Computed values

Q: What does r2SCAN+rVV10 give for a zinc germanium arsenide (110)/silver indium sulfide (110) stack (remark: not checked against measurements)?
A: The valence band offset E$_{v}$(ZnGeAs$_{2}$) − E$_{v}$(AgInS$_{2}$) is 0.75 eV and the conduction band offset E$_{c}$(ZnGeAs$_{2}$) − E$_{c}$(AgInS$_{2}$) is 0.55 eV.